Formula	Space group	Case	Functional	Remark	Result
In2HfF6	P-3m1	-	HSE06	-	calculated band-gap energy 1.6 eV
CsI5	Cmcm	(111) surface	r2SCAN+rVV10	-	E_surf 0.1 J m-2
MgTlAs	R-3m	-	optB86b-vdW	-	calculated band-gap energy 0.0 eV
wolframite-type scandium niobate	No. 13	-	DD-r2SCANH with spin-orbit coupling	-	DD-r2SCANH minimum direct gap minus fundamental gap 0.04 eV
AgGa2AsSe2	I-4m2	-	HSE06	-	calculated band-gap energy 0.9 eV
intermetallic MnFeCo2	No. 123	-	r2SCAN	-	mean atomic volume 11 Å3/atom
intermetallic MgZr3Tc2	No. 227	-	a learned potential, on slabs that it relaxed and DFT didn't	-	area-weighted surface energy of the Wulff shape (MLIP-relaxed slabs, no DFT relaxation) 2.03 J m-2; surface area share of the dominant form in the equilibrium morphology (slabs relaxed by ML potential, not DFT) 29.1 %; Wulff shape flatness (MLIP-relaxed slabs, no DFT relaxation) 1; elongation of the Wulff polyhedron based on surface slabs relaxed by a machine-learned force field instead of DFT 1; Wulff particle sphericity Ψ (surface slabs relaxed by a machine-learning force field, not DFT) 0.98
magnesium mercury selenide (Mg2HgSe3)	No. 119	(001) surface	r2SCAN+rVV10	may be polar	E_surf 1.5 J m-2